Relaxed structures from a DFT study of these cases:
- N on Si's site with added H near the interface of Si4O5N2 on Si(001)
- N on Si's site near the interface of Si4O5N2 on Si(001)

They can include metastable forms and reference structures, such as a clean host or a free molecule. Learned potentials proposed many of the starting structures, and made any amorphous part.

A periodic cell (H7N23O54Si153), relaxed in r2SCAN:
237
Lattice="11.5491 0 0 0 11.5491 0 -0.5436 -0.5228 28.8671" pbc="T T T"
O 10.908 7.3 0.164
O 3.291 11.335 0.318
O 0.386 11.361 0.3
Si 10.291 11.428 0.497
Si 9.294 3.85 0.57
O 5.132 6.029 0.587
Si 4.559 7.542 0.647
Si 4.934 11.257 0.619
Si 2.191 3.562 0.651
Si 5.19 3.287 0.825
Si 9.462 7.455 1.003
Si 2.259 7.598 1.012
Si 1.836 11.361 1.121
Si 9.549 1.798 1.814
O 5.538 8.078 1.835
Si 5.456 5.243 2.034
Si 1.779 5.534 2.018
Si 9.537 9.589 1.957
Si 5.47 1.46 2.134
Si 1.822 1.837 2.237
Si 9.365 5.524 2.229
Si 5.517 9.67 2.283
Si 1.803 9.432 2.378
Si 7.564 1.729 3.261
Si 11.335 1.873 3.421
Si 7.371 5.616 3.412
Si 11.388 5.57 3.43
Si 7.598 9.662 3.386
Si 3.633 5.569 3.504
Si 11.321 9.468 3.514
Si 3.682 1.734 3.633
Si 3.672 9.576 3.739
Si 7.464 3.659 4.728
Si 7.474 7.621 4.703
Si 7.558 -0.057 4.817
Si 11.333 7.511 4.815
Si 11.339 11.459 4.791
Si 3.676 3.698 4.917
Si 11.35 3.721 4.872
Si 3.678 7.523 4.874
Si 3.62 -0.092 5.054
Si 9.379 7.547 6.136
Si 5.635 -0.112 6.225
Si 9.446 -0.094 6.197
Si 1.725 3.697 6.243
Si 5.619 3.688 6.222
Si 9.367 3.721 6.163
Si 1.714 7.548 6.188
Si 5.618 7.569 6.189
Si 1.646 -0.102 6.259
Si 9.357 5.651 7.547
Si 1.685 9.486 7.541
Si 9.407 9.49 7.516
Si 1.699 1.794 7.618
Si 5.598 1.78 7.597
Si 9.416 1.813 7.566
Si 1.718 5.646 7.584
Si 5.617 5.643 7.562
Si 5.589 9.495 7.559
Si 3.655 1.764 8.931
Si 11.326 1.794 8.947
Si 11.304 5.623 8.9
Si 3.673 5.662 8.932
Si 3.624 9.51 8.883
Si 7.502 9.51 8.929
Si 11.325 9.493 8.898
Si 7.505 1.784 8.952
Si 7.479 5.688 8.99
Si 11.298 7.571 10.23
Si 3.635 -0.156 10.3
Si 7.495 -0.137 10.333
Si 11.344 -0.145 10.295
Si 3.665 3.697 10.261
Si 7.504 3.715 10.277
Si 11.352 3.702 10.291
Si 3.618 7.623 10.285
Si 7.425 7.648 10.362
Si 1.754 3.645 11.636
Si 5.583 3.748 11.623
Si 9.421 3.657 11.622
Si 1.654 7.536 11.602
Si 9.414 7.621 11.627
Si 1.72 -0.198 11.674
Si 5.543 -0.112 11.687
Si 9.437 -0.144 11.681
Si 5.465 7.802 11.758
Si 9.46 5.63 12.843
Si 1.722 5.586 12.943
Si 5.516 5.754 12.853
Si 5.567 1.824 13.003
Si 1.677 9.403 12.979
Si 1.751 1.729 13.051
Si 9.445 1.77 13.059
Si 9.42 9.504 13.071
Si 5.555 9.727 13.329
Si 7.498 5.803 14.046
Si -0.231 5.435 14.248
Si 3.667 5.669 14.288
H 3.422 9.549 14.287
Si -0.17 1.691 14.439
Si 7.483 1.741 14.383
Si 3.692 1.792 14.425
Si -0.176 9.414 14.369
Si 7.577 9.672 14.551
N 4.325 9.931 14.631
Si 7.328 3.88 15.281
Si -0.142 7.368 15.513
Si 7.536 7.578 15.595
Si 3.957 -0.203 15.681
Si 3.603 3.794 15.728
Si -0.119 -0.261 15.799
Si -0.281 3.598 15.82
Si 3.724 7.332 15.959
Si 7.702 0.011 16.075
Si 9.065 3.865 16.747
Si 5.61 4.437 16.797
Si 9.49 7.085 16.778
Si 1.911 -0.027 16.925
H 2.05 1.475 16.935
Si 1.643 6.868 16.939
Si 1.692 4.34 17.044
Si 5.816 6.802 16.966
Si 5.667 -0.062 17.315
N 9.295 5.429 17.414
Si 9.748 -0.05 17.465
O 8.31 2.766 17.78
O 1.353 7.82 18.246
O 5.415 10.09 18.207
O 6.032 3.938 18.339
N 5.676 1.329 18.425
N 9.791 7.629 18.416
O 10.266 1.124 18.516
O 1.996 3.677 18.521
O 6.305 6.953 18.522
O 9.51 10.233 18.461
Si 6.912 2.595 18.606
Si 9.72 6.002 18.948
Si 1.884 -0.103 19.309
Si 9.414 8.934 19.421
O 11.152 5.433 19.455
O 3.438 8.643 19.533
Si 4.459 9.913 19.537
N 3.594 -0.13 19.601
Si 1.829 8.349 19.692
Si 4.564 1.295 19.787
N 1.082 1.446 19.887
Si 7.165 7.056 19.899
Si 10.904 1.307 20.013
Si 1.946 3.005 20.002
N 7.825 8.659 20.011
O 7.418 2.319 20.11
N 8.506 5.915 20.127
N 1.216 9.967 20.052
N 3.505 2.502 20.556
O 1.39 7.072 20.685
O 7.574 -0.313 20.796
Si 0.466 5.676 20.816
O 10.397 9.017 20.764
O 5.431 9.678 20.808
O 10.633 -0.017 20.89
O 10.193 2.488 20.882
O 1.339 4.258 20.948
H 6.169 6.835 20.946
Si 7.035 9.733 21.067
Si 7.071 1.175 21.231
Si -0.074 10.186 21.176
N 5.39 1.143 21.345
Si 9.033 5.633 21.733
N 10.77 5.855 22.029
H 2.92 0.506 22.078
Si 3.898 1.597 22.067
Si 9.29 2.658 22.247
O 8.65 4.138 22.212
O 8.037 1.633 22.443
O 8.111 6.68 22.56
O 7.336 9.261 22.6
O 0.557 10.377 22.668
Si 7.241 7.808 23.318
O 5.651 7.427 23.365
O 10.21 2.444 23.549
O 3.958 2.044 23.636
Si 10.97 6.159 23.72
H 1.239 4.698 23.76
O 10.807 7.745 24.067
Si 1.019 10.893 24.163
H 7.08 4.375 24.34
N 0.869 5.461 24.313
O 3.233 8.09 24.331
O 2.527 -0.067 24.366
O 9.652 5.533 24.457
O 0.069 0.556 24.637
Si 4.714 7.513 24.684
Si 3.59 1.044 24.911
Si 10.498 1.673 24.938
N 7.842 7.748 24.921
N 0.883 9.485 25.122
N 7.114 4.951 25.169
Si 8.39 6.084 25.319
Si 10.909 8.757 25.34
O 4.923 0.279 25.42
O 4.605 6.027 25.368
O 9.793 9.919 25.429
Si 2.202 8.504 25.538
O 9.211 0.927 25.582
N 5.382 8.621 25.819
O 10.994 2.795 25.977
Si 1.351 5.553 25.97
Si 7.064 8.834 26.032
N 7.275 10.557 26.02
O 3.033 1.959 26.124
Si 5.735 5.145 26.166
O 1.813 7.082 26.216
Si 8.903 11.024 26.235
O 2.479 4.475 26.397
O 2.964 9.387 26.645
Si 5.935 -0.076 26.656
O 10.881 7.917 26.717
N 5.098 3.674 26.793
N 8.871 6.156 26.945
Si 3.403 3.29 27.013
N 0.006 5.261 27.013
Si 4.455 9.105 27.169
O 6.494 1.302 27.306
Si -0.398 3.622 27.351
O 6.292 6.038 27.415
Si 10.459 6.516 27.428
O 7.457 8.385 27.55
O 9.225 11.031 27.828
Si 6.078 2.757 27.93
Si 7.625 6.798 27.947
N 5.097 10.544 27.88
O 0.72 2.831 28.195
O 4.369 7.89 28.213
O 9.889 3.604 28.328
O 7.43 3.456 28.474
H 1.196 7.324 28.525
N 3.186 2.988 28.727

A periodic cell (H7N23O54Si153, charge -2), relaxed in r2SCAN:
237
Lattice="11.5491 0 0 0 11.5491 0 -0.5436 -0.5228 28.8671" pbc="T T T"
O 10.906 7.3 0.157
O 3.286 11.337 0.31
O 0.385 11.366 0.294
Si 10.29 11.429 0.501
Si 9.295 3.848 0.569
O 5.121 6.034 0.582
Si 4.553 7.548 0.646
Si 4.929 11.259 0.621
Si 2.189 3.567 0.655
Si 5.188 3.289 0.83
Si 9.462 7.46 1.003
Si 2.256 7.609 1.016
Si 1.833 11.368 1.121
Si 9.547 1.799 1.815
O 5.54 8.086 1.824
Si 5.453 5.251 2.032
Si 1.779 5.541 2.017
Si 9.537 9.593 1.962
Si 5.466 1.461 2.134
Si 1.82 1.843 2.239
Si 9.364 5.527 2.224
Si 5.516 9.675 2.286
Si 1.801 9.443 2.384
Si 7.56 1.735 3.262
Si 11.333 1.88 3.425
Si 7.368 5.625 3.407
Si 11.388 5.58 3.428
Si 7.596 9.669 3.391
Si 3.633 5.575 3.506
Si 11.32 9.478 3.522
Si 3.68 1.74 3.638
Si 3.673 9.582 3.744
Si 7.458 3.671 4.724
Si 7.474 7.627 4.707
Si 11.338 -0.08 4.801
Si 7.559 -0.048 4.823
Si 11.334 7.519 4.819
Si 3.674 3.706 4.922
Si 11.348 3.735 4.87
Si 3.677 7.528 4.88
Si 3.619 -0.085 5.061
Si 9.38 7.557 6.141
Si 5.635 -0.101 6.235
Si 9.445 -0.078 6.208
Si 1.72 3.71 6.246
Si 5.618 3.7 6.227
Si 9.361 3.742 6.151
Si 1.714 7.556 6.196
Si 5.618 7.577 6.195
Si 1.647 -0.092 6.271
Si 9.354 5.66 7.55
Si 9.412 9.499 7.524
Si 1.697 1.811 7.625
Si 5.597 1.794 7.605
Si 9.419 1.847 7.558
Si 1.716 5.653 7.593
Si 5.614 5.653 7.574
Si 1.687 9.493 7.553
Si 5.588 9.502 7.567
Si 3.653 1.782 8.941
Si 7.515 1.819 8.947
Si 11.32 1.817 8.949
Si 11.298 5.635 8.904
Si 3.67 5.677 8.947
Si 3.626 9.517 8.898
Si 7.505 9.517 8.934
Si 11.325 9.499 8.912
Si 7.479 5.707 9.001
Si 11.306 7.569 10.244
Si 3.632 -0.139 10.304
Si 7.523 -0.108 10.305
Si 11.352 -0.121 10.288
Si -0.192 3.722 10.305
Si 3.664 3.713 10.28
Si 7.493 3.74 10.298
Si 3.614 7.632 10.31
Si 7.419 7.663 10.384
Si 5.577 -0.063 11.636
Si 9.419 3.664 11.631
Si 1.647 7.561 11.626
Si 9.417 7.618 11.638
Si 1.708 -0.204 11.671
Si 9.448 -0.157 11.677
Si 1.756 3.678 11.664
Si 5.572 3.799 11.66
Si 5.461 7.832 11.788
Si 9.445 5.628 12.867
Si 5.456 5.796 12.926
Si 1.756 1.733 13.042
Si 5.566 1.847 13
Si 9.451 1.754 13.049
Si 1.749 5.618 12.988
Si 1.782 9.421 13.003
Si 9.457 9.492 13.092
Si 5.628 9.816 13.293
Si 7.476 5.8 14.069
H 3.522 9.738 14.179
Si -0.232 5.424 14.255
Si -0.118 9.373 14.345
Si -0.168 1.671 14.431
Si 7.492 1.734 14.373
Si 3.686 1.873 14.429
Si 3.635 5.821 14.437
N 4.422 10.187 14.493
Si 7.608 9.633 14.556
Si 7.317 3.858 15.292
Si -0.105 7.341 15.539
Si 3.999 -0.117 15.644
Si 7.472 7.549 15.649
Si 3.588 3.851 15.736
Si -0.27 3.566 15.821
Si -0.092 11.252 15.778
Si 3.662 7.639 16
Si 7.72 -0.007 16.061
Si 9.073 3.842 16.732
Si 5.613 4.43 16.8
Si 9.484 7.07 16.754
Si 1.944 -0.032 16.893
Si 1.71 6.799 16.949
H 2.03 1.474 16.971
Si 5.673 6.776 16.986
Si 1.669 4.337 17.068
Si 5.679 -0.057 17.302
Si 9.769 -0.074 17.442
N 9.304 5.407 17.405
O 8.325 2.753 17.792
O 5.423 10.095 18.202
O 1.328 7.728 18.281
N 5.694 1.315 18.444
O 6.039 3.928 18.358
N 9.794 7.607 18.408
O 10.278 1.097 18.513
O 1.992 3.632 18.537
O 6.278 6.922 18.536
O 9.525 10.218 18.458
Si 6.921 2.591 18.607
Si 9.725 5.983 18.93
Si 1.889 -0.13 19.278
Si 9.421 8.912 19.403
O 11.144 5.406 19.473
O 3.437 8.626 19.538
Si 4.46 9.895 19.515
N 3.597 -0.148 19.608
Si 1.829 8.311 19.681
Si 4.571 1.274 19.783
N 1.087 1.412 19.901
Si 7.16 7.036 19.874
Si 10.912 1.278 20.005
Si 1.944 2.975 20.007
N 7.831 8.64 19.998
N 1.218 9.939 20.04
O 7.429 2.31 20.119
N 8.511 5.902 20.122
N 3.506 2.477 20.569
O 1.398 7.05 20.723
O 7.58 -0.331 20.798
Si 0.474 5.655 20.815
O 10.396 8.994 20.762
O 5.433 9.66 20.794
O 10.633 -0.039 20.897
O 10.201 2.461 20.881
O 1.339 4.232 20.967
H 6.202 6.83 20.964
Si 7.037 9.712 21.042
Si 7.076 1.158 21.223
Si -0.069 10.162 21.155
N 5.397 1.123 21.352
Si 9.036 5.614 21.716
N 10.77 5.834 22.034
H 2.936 0.471 22.093
Si 3.901 1.573 22.061
Si 9.291 2.637 22.233
O 8.657 4.12 22.212
O 8.042 1.611 22.445
O 8.122 6.644 22.584
O 7.334 9.237 22.585
O 0.561 10.355 22.66
Si 7.243 7.788 23.3
O 5.651 7.407 23.367
O 10.206 2.432 23.547
O 3.951 2.033 23.635
H 1.309 4.769 23.722
Si 10.965 6.146 23.713
O 10.793 7.735 24.063
Si 1.017 10.876 24.147
H 7.078 4.376 24.335
N 0.868 5.458 24.317
O 3.231 8.076 24.333
O 2.522 -0.08 24.377
O 9.665 5.519 24.481
O 0.064 0.538 24.63
Si 4.715 7.505 24.682
Si 3.586 1.037 24.906
Si 10.5 1.661 24.929
N 7.838 7.741 24.914
N 0.88 9.471 25.116
N 7.114 4.944 25.171
Si 8.391 6.081 25.315
Si 10.905 8.746 25.331
O 4.921 0.272 25.418
O 4.605 6.022 25.373
O 9.79 9.91 25.43
Si 2.199 8.494 25.538
O 9.215 0.919 25.586
N 5.379 8.619 25.812
O 11.005 2.778 25.974
Si 1.35 5.547 25.969
Si 7.061 8.83 26.021
N 7.273 10.554 26.017
O 3.035 1.951 26.125
Si 5.737 5.14 26.168
O 1.82 7.073 26.225
Si 8.903 11.017 26.235
O 2.479 4.468 26.395
O 2.962 9.384 26.639
Si 5.933 -0.081 26.653
O 10.883 7.908 26.71
N 5.097 3.669 26.793
N 8.866 6.156 26.944
Si 3.402 3.284 27.014
N 0.002 5.254 27.008
Si 4.454 9.104 27.165
O 6.489 1.298 27.304
Si -0.399 3.612 27.344
O 6.293 6.033 27.416
Si 10.455 6.51 27.424
O 7.452 8.384 27.541
O 9.222 11.021 27.828
Si 6.075 2.752 27.934
Si 7.624 6.8 27.947
N 5.094 10.541 27.877
O 0.721 2.832 28.196
O 4.366 7.886 28.204
O 9.883 3.593 28.314
O 7.43 3.451 28.47
H 1.193 7.336 28.529
N 3.184 2.987 28.726

A periodic cell (H7N23O54Si153, charge -2), relaxed in r2SCAN:
237
Lattice="11.5491 0 0 0 11.5491 0 -0.5436 -0.5228 28.8671" pbc="T T T"
O 10.914 7.304 0.164
O 3.303 11.346 0.306
O 0.412 11.365 0.274
Si 10.318 11.43 0.512
Si 9.301 3.844 0.578
O 5.141 6.038 0.592
Si 4.945 11.269 0.631
Si 2.203 3.569 0.659
Si 4.568 7.55 0.654
Si 5.2 3.291 0.839
Si 9.473 7.467 1.018
Si 2.272 7.611 1.025
Si 1.851 11.374 1.12
Si 9.561 1.796 1.817
O 5.565 8.101 1.817
Si 5.469 5.25 2.042
Si 1.79 5.543 2.021
Si 9.556 9.603 1.97
Si 5.49 1.467 2.144
Si 1.833 1.85 2.238
Si 9.375 5.529 2.228
Si 5.54 9.687 2.288
Si 1.821 9.451 2.387
Si 7.586 1.759 3.267
Si 11.348 1.888 3.422
Si 7.387 5.637 3.419
Si 11.398 5.592 3.427
Si 7.619 9.681 3.396
Si 3.646 5.586 3.505
Si 11.34 9.487 3.527
Si 3.698 1.76 3.632
Si 3.694 9.596 3.744
Si 7.5 7.642 4.721
Si 11.357 -0.069 4.804
Si 7.586 -0.03 4.826
Si 7.49 3.694 4.754
Si 11.348 7.531 4.83
Si 3.691 3.722 4.928
Si 11.362 3.745 4.87
Si 3.691 7.543 4.884
Si 3.642 -0.066 5.057
Si 5.656 -0.077 6.231
Si 9.471 -0.064 6.219
Si 1.73 3.733 6.246
Si 5.639 3.734 6.233
Si 9.404 3.77 6.197
Si 1.73 7.578 6.201
Si 5.635 7.601 6.194
Si 9.404 7.577 6.162
Si 1.668 -0.076 6.267
Si 9.437 9.517 7.536
Si 1.71 1.832 7.615
Si 5.622 1.823 7.594
Si 9.446 1.852 7.583
Si 1.732 5.675 7.588
Si 5.635 5.684 7.571
Si 9.418 5.702 7.593
Si 1.705 9.515 7.551
Si 5.607 9.528 7.561
Si 3.671 1.826 8.909
Si 3.683 5.701 8.927
Si 3.643 9.547 8.892
Si 7.523 9.535 8.931
Si 11.355 9.535 8.929
Si 7.528 1.825 8.955
Si 11.354 1.84 8.976
Si 7.508 5.722 8.995
Si 11.367 5.719 8.969
Si -0.188 -0.108 10.328
Si 3.654 -0.084 10.268
Si 7.525 -0.11 10.323
Si 3.674 3.744 10.266
Si -0.18 3.769 10.311
Si 7.507 3.751 10.291
Si 3.642 7.646 10.285
Si -0.136 7.684 10.362
Si 7.478 7.678 10.373
Si 5.561 -0.072 11.635
Si 9.425 3.692 11.63
Si 1.765 3.757 11.645
Si 5.581 3.782 11.64
Si 1.761 -0.081 11.666
Si 9.446 -0.138 11.698
Si 9.457 7.664 11.659
Si 5.489 7.802 11.715
Si 1.808 7.726 11.776
Si 9.463 5.66 12.863
Si 5.498 5.786 12.883
Si 1.746 1.835 13.033
Si 5.549 1.836 12.994
Si 9.428 1.785 13.048
Si 1.75 5.684 12.989
Si 9.457 9.52 13.12
Si 2.113 9.693 13.174
Si 5.309 9.736 13.191
N 3.718 10.092 14.03
Si 7.487 5.809 14.066
Si -0.226 5.462 14.262
Si -0.19 1.708 14.415
Si 7.467 1.727 14.369
Si 3.662 1.832 14.415
Si 3.67 5.719 14.366
Si -0.003 9.45 14.397
Si 7.41 9.641 14.523
Si 7.299 3.859 15.264
Si -0.113 7.38 15.547
Si 3.74 11.266 15.455
Si 7.466 7.563 15.639
Si 3.58 3.798 15.749
Si -0.181 -0.223 15.814
Si -0.297 3.587 15.808
H 3.604 8.72 15.855
Si 7.616 -0.037 16.04
Si 3.686 7.28 16.171
Si 9.042 3.843 16.715
Si 5.607 4.378 16.798
Si 9.469 7.082 16.771
Si 1.844 0.005 16.912
H 2.065 1.491 16.998
Si 1.589 6.739 17.03
Si 5.783 6.693 17.027
Si 1.639 4.289 17.06
Si 5.534 -0.15 17.171
N 9.279 5.407 17.406
Si 9.665 -0.072 17.461
O 8.285 2.713 17.726
O 5.3 10.028 18.122
N 5.607 1.238 18.347
O 6.009 3.846 18.342
O 1.263 7.742 18.306
N 9.779 7.594 18.426
O 10.197 1.084 18.54
Si 6.879 2.49 18.533
O 1.949 3.61 18.535
O 9.481 10.197 18.462
O 6.285 6.859 18.583
Si 9.71 5.966 18.94
Si 1.839 -0.15 19.292
Si 9.394 8.898 19.421
O 11.136 5.394 19.47
O 3.389 8.59 19.536
Si 4.409 9.861 19.488
N 3.547 -0.187 19.592
Si 4.529 1.233 19.736
Si 1.783 8.299 19.716
N 1.037 1.393 19.9
Si 7.163 6.994 19.925
Si 10.859 1.265 20.018
O 7.41 2.2 20.03
Si 1.91 2.946 20.006
N 7.809 8.604 20.012
N 8.511 5.869 20.141
N 1.178 9.925 20.061
N 3.474 2.438 20.539
O 1.375 7.025 20.737
O 5.408 9.634 20.745
Si 0.452 5.627 20.829
O 10.365 8.985 20.779
O 7.566 11.171 20.797
O 10.591 -0.05 20.913
O 10.165 2.457 20.891
O 1.318 4.205 20.966
H 6.19 6.788 20.999
Si 7.003 9.677 21.044
Si 7.051 1.112 21.189
Si -0.106 10.157 21.183
N 5.372 1.087 21.294
Si 9.028 5.594 21.744
Si 3.888 1.538 22.033
N 10.759 5.808 22.047
H 2.922 0.438 22.076
Si 9.255 2.621 22.247
O 8.623 4.105 22.23
O 7.993 1.603 22.411
O 8.117 6.647 22.579
O 7.286 9.217 22.588
O 0.537 10.36 22.674
Si 7.227 7.771 23.318
O 5.641 7.378 23.378
O 3.962 2.004 23.6
O 10.166 2.403 23.555
Si 10.965 6.139 23.728
H 1.267 4.715 23.756
O 10.8 7.73 24.061
Si 1.012 10.879 24.163
N 0.871 5.454 24.322
O 3.23 8.073 24.336
O 2.52 -0.08 24.368
H 7.082 4.364 24.354
O 9.655 5.517 24.479
O 0.066 0.546 24.64
Si 4.709 7.496 24.698
Si 3.595 1.032 24.897
Si 10.491 1.658 24.948
N 7.837 7.737 24.92
N 0.88 9.47 25.119
N 7.112 4.948 25.177
Si 8.39 6.077 25.331
Si 10.906 8.742 25.335
O 4.926 0.266 25.41
O 4.601 6.017 25.393
O 9.792 9.907 25.427
Si 2.201 8.495 25.544
O 9.215 0.911 25.607
N 5.379 8.618 25.815
O 10.998 2.79 25.971
Si 1.355 5.545 25.98
Si 7.06 8.827 26.03
N 7.276 10.55 26.018
O 3.044 1.961 26.101
Si 5.739 5.138 26.184
O 1.82 7.074 26.225
Si 8.905 11.005 26.252
O 2.485 4.466 26.395
O 2.964 9.389 26.638
Si 5.936 -0.082 26.655
O 10.886 7.903 26.709
N 5.105 3.665 26.796
Si 3.411 3.281 27.016
N 0.007 5.254 27.014
N 8.873 6.155 26.953
Si 4.455 9.107 27.173
O 6.495 1.298 27.293
Si -0.391 3.612 27.354
O 6.302 6.036 27.423
Si 10.462 6.509 27.435
O 7.457 8.382 27.545
O 9.232 11.002 27.839
Si 6.084 2.748 27.942
N 5.099 10.543 27.876
Si 7.632 6.801 27.963
O 0.743 2.835 28.185
O 4.365 7.882 28.201
O 9.896 3.589 28.324
O 7.447 3.446 28.459
H 1.206 7.346 28.539
N 3.199 2.982 28.724

A periodic cell (H7N23O54Si153, charge -2), relaxed in r2SCAN:
237
Lattice="11.5491 0 0 0 11.5491 0 -0.5436 -0.5228 28.8671" pbc="T T T"
O 10.918 7.302 0.161
O 3.312 11.349 0.329
O 0.406 11.375 0.306
Si 10.31 11.428 0.511
Si 2.205 3.567 0.647
Si 9.308 3.851 0.574
O 5.144 6.041 0.597
Si 4.956 11.268 0.627
Si 4.578 7.556 0.66
Si 5.204 3.293 0.827
Si 9.477 7.466 1.005
Si 2.279 7.615 1.024
Si 1.855 11.376 1.132
Si 9.571 1.805 1.822
O 5.567 8.094 1.838
Si 5.475 5.251 2.041
Si 1.802 5.544 2.018
Si 9.565 9.596 1.972
Si 5.499 1.475 2.145
Si 1.845 1.853 2.245
Si 9.384 5.534 2.227
Si 5.545 9.685 2.293
Si 1.827 9.45 2.392
Si 7.598 1.752 3.282
Si 11.359 1.889 3.428
Si 7.398 5.633 3.42
Si 11.411 5.587 3.428
Si 7.628 9.681 3.402
Si 3.656 5.584 3.511
Si 11.348 9.485 3.53
Si 3.709 1.755 3.643
Si 3.701 9.596 3.75
Si 7.511 7.637 4.715
Si 11.37 -0.069 4.803
Si 7.599 -0.036 4.836
Si 7.516 3.692 4.753
Si 11.365 7.525 4.823
Si 3.71 3.719 4.932
Si 11.382 3.743 4.872
Si 3.709 7.54 4.882
Si 3.654 -0.07 5.066
Si 5.672 -0.083 6.238
Si 9.489 -0.064 6.224
Si 1.749 3.725 6.248
Si 5.662 3.718 6.229
Si 9.43 3.764 6.2
Si 1.746 7.568 6.197
Si 5.653 7.591 6.195
Si 9.419 7.57 6.155
Si 1.678 -0.076 6.27
Si 1.723 9.509 7.548
Si 9.461 9.51 7.538
Si 1.728 1.828 7.624
Si 5.646 1.815 7.605
Si 9.47 1.85 7.594
Si 1.754 5.67 7.596
Si 5.669 5.67 7.572
Si 9.435 5.7 7.6
Si 5.632 9.518 7.564
Si 3.692 1.819 8.916
Si 3.712 5.675 8.923
Si -0.169 9.525 8.931
Si 3.664 9.541 8.882
Si 7.549 9.527 8.931
Si 7.552 1.823 8.966
Si 11.378 1.838 8.988
Si -0.16 5.713 8.985
Si 7.533 5.704 9.004
Si -0.16 -0.118 10.326
Si 3.678 -0.097 10.264
Si 7.556 -0.112 10.32
Si 3.698 3.732 10.279
Si 7.524 3.743 10.315
Si -0.155 3.761 10.328
Si 3.678 7.632 10.258
Si -0.107 7.673 10.367
Si 7.514 7.66 10.363
Si 5.591 -0.081 11.627
Si 9.45 3.684 11.646
Si 1.79 -0.096 11.672
Si 9.475 -0.145 11.7
Si 1.792 3.752 11.669
Si 5.596 3.762 11.671
Si 5.527 7.748 11.692
Si 9.485 7.652 11.667
Si 1.857 7.678 11.762
Si 9.491 5.653 12.878
Si 5.487 5.766 12.916
Si 1.773 1.822 13.044
Si 5.551 1.806 13.018
Si 1.816 5.667 13.031
Si 9.457 1.774 13.059
Si 9.491 9.515 13.125
Si 5.349 9.688 13.136
Si 2.141 9.654 13.155
N 3.76 10.032 13.898
Si 7.505 5.801 14.058
Si -0.19 5.489 14.274
Si -0.159 1.724 14.423
Si 7.485 1.713 14.369
Si 0.013 9.464 14.429
Si 3.671 1.771 14.451
Si 3.698 5.774 14.47
Si 7.448 9.609 14.521
Si 7.318 3.851 15.261
Si 3.688 11.139 15.399
Si -0.057 7.398 15.583
Si 3.602 3.765 15.735
Si 7.482 7.535 15.65
Si -0.123 -0.189 15.82
Si -0.263 3.608 15.811
Si 7.617 -0.05 16.045
Si 3.724 7.62 16.015
Si 9.061 3.838 16.714
Si 5.609 4.387 16.785
Si 9.502 7.074 16.767
H 2.531 1.145 17.028
Si 5.702 6.723 16.982
Si 1.748 6.778 16.975
H 1.733 9.657 17.026
Si 1.882 11.202 16.953
Si 1.693 4.314 17.054
Si 5.503 -0.154 17.161
N 9.302 5.401 17.403
Si 9.696 -0.076 17.455
O 8.289 2.707 17.712
O 5.306 10.044 18.146
N 5.61 1.24 18.337
O 6.025 3.857 18.326
O 1.342 7.55 18.378
N 9.793 7.59 18.425
O 9.502 10.188 18.446
O 10.191 1.087 18.54
Si 6.877 2.491 18.52
O 1.946 3.647 18.544
O 6.271 6.86 18.537
Si 9.718 5.964 18.941
Si 1.8 -0.158 19.288
Si 9.393 8.895 19.412
O 11.129 5.383 19.491
Si 4.396 9.866 19.5
N 3.527 -0.187 19.598
O 3.404 8.577 19.571
Si 4.512 1.23 19.712
Si 1.802 8.261 19.739
N 1.033 1.421 19.92
Si 7.144 6.998 19.879
Si 10.865 1.267 20.015
O 7.407 2.207 20.022
Si 1.906 2.957 20.004
N 7.796 8.606 19.981
N 8.5 5.876 20.128
N 1.181 9.874 20.095
N 3.477 2.448 20.53
O 7.571 -0.377 20.787
Si 0.455 5.626 20.84
O 1.366 7.024 20.811
O 10.33 8.982 20.793
O 5.404 9.643 20.759
O 10.607 -0.06 20.899
O 10.148 2.447 20.893
O 1.322 4.21 20.986
H 6.183 6.794 20.967
Si 7.001 9.679 21.023
Si 7.042 1.112 21.171
Si -0.111 10.132 21.18
N 5.365 1.083 21.279
Si 9.015 5.588 21.727
Si 3.885 1.541 22.011
H 2.91 0.45 22.076
N 10.743 5.8 22.052
Si 9.235 2.615 22.237
O 8.609 4.103 22.229
O 7.973 1.601 22.407
O 8.107 6.626 22.593
O 7.298 9.212 22.57
O 0.503 10.354 22.692
Si 7.227 7.773 23.301
O 5.637 7.386 23.379
O 3.965 2.001 23.592
O 10.142 2.4 23.557
H 1.331 4.793 23.715
Si 10.957 6.135 23.719
O 10.791 7.726 24.068
Si 1.002 10.88 24.158
H 7.074 4.382 24.342
N 0.865 5.454 24.323
O 3.226 8.08 24.346
O 2.513 -0.082 24.373
O 9.664 5.513 24.5
O 0.064 0.549 24.657
Si 4.707 7.503 24.693
Si 3.592 1.033 24.878
Si 10.484 1.659 24.94
N 7.831 7.74 24.915
N 0.877 9.474 25.132
N 7.112 4.948 25.18
Si 8.389 6.083 25.321
Si 10.905 8.742 25.332
O 4.92 0.267 25.413
O 4.598 6.026 25.397
O 9.788 9.904 25.436
O 9.213 0.916 25.622
Si 2.196 8.498 25.551
N 5.377 8.622 25.818
O 10.99 2.79 25.972
Si 1.354 5.549 25.971
Si 7.06 8.829 26.022
N 7.275 10.552 26.022
O 3.05 1.962 26.096
Si 5.739 5.145 26.178
O 1.822 7.074 26.236
Si 8.904 11.007 26.25
O 2.483 4.47 26.403
Si 5.934 -0.078 26.647
O 10.884 7.909 26.715
O 2.96 9.383 26.658
N 5.106 3.672 26.797
Si 3.412 3.281 27.003
N 0.008 5.256 27.013
N 8.868 6.158 26.952
Si 4.457 9.11 27.172
O 6.493 1.3 27.299
Si -0.392 3.615 27.344
O 6.297 6.034 27.43
Si 10.459 6.51 27.425
O 7.453 8.386 27.544
O 9.229 10.998 27.844
Si 6.088 2.754 27.931
N 5.101 10.549 27.879
Si 7.629 6.805 27.953
O 0.733 2.832 28.19
O 4.383 7.898 28.221
O 9.901 3.599 28.329
O 7.445 3.446 28.473
H 1.214 7.343 28.538
N 3.2 2.98 28.721
